First-principles data

CrSnSeF2 (P4/mmm)
functional: r2SCAN meta-GGA
ε1 at 633 nm: 8.7
imaginary part of the dielectric function at 633 nm: 18

Ca3Pt8Au (R3m)
functional: r2SCAN meta-GGA
ε1 at 633 nm: -6.2
imaginary part of the dielectric function at 633 nm: 19

ScMg2Al intermetallic (Pmmm)
functional: r2SCAN meta-GGA
ε1 at 633 nm: -3.4
imaginary part of the dielectric function at 633 nm: 20

CsAu3Si (cesium gold silicide) (C2/m)
functional: r2SCAN meta-GGA
ε1 at 633 nm: 3.6
imaginary part of the dielectric function at 633 nm: 8.5

Y2Au3Zn4Ga (P-4m2)
functional: r2SCAN meta-GGA
ε1 at 633 nm: -11
imaginary part of the dielectric function at 633 nm: 9.6

YHg intermetallic (Pm-3m)
functional: r2SCAN meta-GGA
ε1 at 633 nm: 2.9
imaginary part of the dielectric function at 633 nm: 17

V2MnNiIr2Al2 (P-4m2)
functional: r2SCAN meta-GGA
ε1 at 633 nm: 4.6
imaginary part of the dielectric function at 633 nm: 20

LaAu4Ga4 intermetallic (P42/nmc)
functional: r2SCAN meta-GGA
ε1 at 633 nm: -7.8
imaginary part of the dielectric function at 633 nm: 25

Sr2AgZn4Ga3 (P-4m2)
functional: r2SCAN meta-GGA
ε1 at 633 nm: -4.0
imaginary part of the dielectric function at 633 nm: 19

MnFe3 intermetallic (P-6m2)
functional: r2SCAN meta-GGA
ε1 at 633 nm: -1.5
imaginary part of the dielectric function at 633 nm: 19

SrLaAuSi3 (Fmmm)
functional: r2SCAN meta-GGA
ε1 at 633 nm: 11
imaginary part of the dielectric function at 633 nm: 16

MgAu5 intermetallic (C2/m)
functional: r2SCAN meta-GGA
ε1 at 633 nm: -13
imaginary part of the dielectric function at 633 nm: 6.2